First-principles data

cyclo[CCH₂CH₂CHCHCHCH₂CH]_ad + O_ad → cyclo[CCCH₂CH₂CHCHCHCH₂]_ad + OH_ad on the (211) surface of Rh
functional: optB88-vdW//rev-vdW-DF2
remark: not checked against measurements
ΔE_rxn (species adsorbed separately): -0.64 eV

beta-Si3N4 (P63/m), Mg on Si's site, net spin 1 μB at charge -1 and 0 μB at charge -2
functional: HSE06
remark: from an extrapolated curve; such barriers missed their lab check, and real ones can be far lower
Eb,p (classical, CC diagram, q = -2 before capture): 0.22 eV

polar orthorhombic (Pca21) ZrO2, (001) film at +1% biaxial strain, uniform polarization reversal with oxygen crossing the cation planes, through Pbcm
functional: r2SCAN+rVV10
average anion displacement relative to the cations: 0.708 Å
anion effective charge Z_eff averaged over its displacement: -2.06 e

substitutional Zr_Hf defect at the (100) 180° domain wall of Pca2_1 HfO₂, tetragonal motif maintained across the boundary, polar layers not offset, defect with charge 0 at (0, 0, 0) in the paraelectric parent cell, 51 Å² of boundary per defect
functional: HSE06 on r2SCAN+rVV10 geometries
remark: not checked against measurements; the fixed cell favours places midway through a step
defect binding energy at the domain wall, where positive values favor binding: 0.004 eV

niobium monoarsenide (No. 109), free-standing (001) slab, 1.77 nm thick,, asymmetric slab of 12 atomic layers, Nb-terminated top surface
functional: r²SCAN
remark: this method missed its lab check on elements' work functions; magnetic here, unlike the bulk, perhaps spuriously
average work function of the top and bottom surfaces: 4.44 eV

diamond cubic Si (Fd-3m), N on Si's site next to Zn on Si's site, charge 0, spin 1/2, about Cs symmetry, nucleus: N with 3 Si at 1.90 Å, part of the defect, 4.1 Å from the atom with the most spin
functional: HSE06
smallest-magnitude principal value of the ¹⁴N hyperfine tensor: 0.15 MHz
¹⁴N principal hyperfine coupling constant (middle by magnitude): -0.96 MHz
largest-magnitude principal value of the ¹⁴N hyperfine tensor: -1.15 MHz
core spin-polarisation contribution to the ¹⁴N Fermi contact term: -0.23 MHz

amorphous In-Zn oxide (In:Zn = 1:2), Zn atom (neighbours O at 1.98, 2.02, 2.03 and 2.26 Å; H at 1.71 Å; nearest metal Zn at 3.05 Å; 1.71 Å from the defect) at an O vacancy holding two H (charge +1; as two H on metals; the missing O was bonded to 1 In and 3 Zn; nearest metals Zn at 1.7 Å, In at 1.9 Å, Zn at 2.2 Å, Zn at 2.7 Å and In at 3.2 Å)
functional: r²SCAN
remark: a learned potential made the glass; this form is never the stable one in HSE06
s-channel spin population in the atom's projector augmented-wave sphere: -0.002 electrons
spin-up minus spin-down p occupancy of the atom's PAW sphere: 0.004 electrons
d-orbital spin population in the atom's PAW sphere: 0.040 electrons

gas-phase dissociative electron attachment e⁻ + IrCp(OH2) → Ir(OH2)⁻ (as loosely held pieces) + Cp
functional: B2GP-PLYP-D3(BJ)//ωB97X-D3(BJ)
remark: not checked against measurements; a ground state's spin is unsure
thermochemical threshold at 0 K: 1.94 eV

HfO₂:Ti (Pca2₁, Ti on 3.12% of cation sites), zero stress, one Hf₃₁TiO₆₄ special quasirandom structure (SQS)
functional: r2SCAN+rVV10
volume per cation: 32.96 Å3
average polar anion displacement relative to the fluorite structure: 0.286 Å

H-covered AlN(0001), neutral In atom on Al's site, H on three top atoms in four, 1.00 nm² cell
functional: RPBE//r2SCAN+rVV10
remark: r2SCAN+rVV10 missed its lab check; includes a rearrangement of the surface
segregation energy from the fifth atomic layer to the top atomic layer (a covered site) (negative if favourable): -1.22 eV
segregation energy from the fifth atomic layer to the top atomic layer (a threefold site) (negative if favourable): -0.63 eV
segregation energy from the fifth atomic layer to the third atomic layer (negative if favourable): 0.02 eV

molybdenum (No. 229), off-center C on the Mo site
functional: r2SCAN + defect scattering theory
Δρ0/c in the dilute limit: 7.87 μΩ cm per at.%

amorphous In-Ga oxide (In:Ga = 3:1), In atom (neighbours O at 2.07, 2.11, 2.11, 2.19 and 2.25 Å; nearest metal In at 3.16 Å; 2.31 Å from the defect) at an O vacancy (charge +2; the missing O was bonded to 3 In; nearest metals In at 2.2 Å, In at 2.3 Å, In at 2.3 Å, In at 3.6 Å and In at 3.6 Å)
functional: HSE06 ΔSCF on r2SCAN geometries
remark: not checked against measurements; a learned potential made the glass; without the cell's charged background, about 0.2 eV higher per unit of positive charge
In 3d binding energy relative to the average for indium in the defect-free film: 0.30 eV